1. AcAg2Ge2 (space group I4/mmm): r²SCAN volume per atom 22 Å³/atom
2. C₈H₁₅N₃O₃S (space group No. 2): r²SCAN+rVV10 volume per atom 9 Å³/atom